First-principles data

Formula, Space group, System, Theory, Remark, Energy relative to the Pm ordering with 67% unlike pairs [meV/atom]
GeBiSbSe4, Pm, Pm order with 56% unlike pairs, PET-OMat-S (machine-learned potential), doubtful: it includes the strain energy of another functional's geometry, -1.609
Ag8Al3Ga3, Pm, Pm order with 58% unlike pairs, BLYP, doubtful: it includes the strain energy of another functional's geometry, -0.724